DFT results

second transition state in the aqueous cleavage of the Si-N bond of SiH(OH)₂-NHSiH₃ (a silicon nitride cluster model) by H₃PO₄ with H₃O⁺, 3 further explicit waters, etchant at 1 mol/L, its parts already together, associative path; at this point: Si-N breaks by ωB97M-V/SMD//B3LYP-D4 → Si-N Wiberg bond order (bond to the leaving group) 0.19, intrinsic atomic orbital charge on the central Si 1.66 e, intrinsic atomic orbital charge on the leaving N -0.99 e
second intermediate (IM2) in the aqueous-phase, NH₃-promoted hydrolysis of the Si-N bond of silicon nitride modeled as the cluster Si(OH)₂F-NHSiH₃, 3 further explicit waters, etchant at 1 mol/L, associative path; at this point: adduct by ωB97M-V/SMD//B3LYP-D4 → Si-N Wiberg bond order (bond to the leaving group) 0.41, intrinsic atomic orbital charge on the central Si 1.90 e, intrinsic atomic orbital charge on the leaving N -0.94 e